First-principles data

| Formula | Case | Method | Remark | Result |
|---|---|---|---|---|
| (In, Nb) co-doped SrTiO3 perovskite (1 In and 1 Nb on Ti sites per 4 f.u.) | minimum-energy configuration among those sampled, fully optimized, P1 symmetry, a ≤ b ≤ c in pseudocubic notation | PBEsol on r²SCAN+rVV10 geometries | not checked against measurements | mean Z*_aa(In) 4.06 e; bb component of the Born effective charge tensor averaged over In sites 4.06 e; mean cc component of the Born effective charge tensor of In 4.20 e; mean Z*_aa(Nb) 6.73 e; bb component of the Born effective charge tensor averaged over Nb sites 6.73 e; mean cc component of the Born effective charge tensor of Nb 7.92 e |
| In/P co-substituted rutile TiO2 (1 In and 1 P per 8 f.u., each replacing one Ti) | space group Cm, lowest-energy configuration sampled, fully relaxed at zero pressure, a ≤ b in the parent rutile frame | PBEsol on r²SCAN+rVV10 geometries | not checked against measurements | mean Z*_aa(In) 3.64 e; bb component of the Born effective charge tensor averaged over In sites 3.64 e; mean cc component of the Born effective charge tensor of In 4.12 e; mean Z*_aa(O) -2.59 e; bb component of the Born effective charge tensor averaged over O sites -2.59 e; mean cc component of the Born effective charge tensor of O -3.26 e |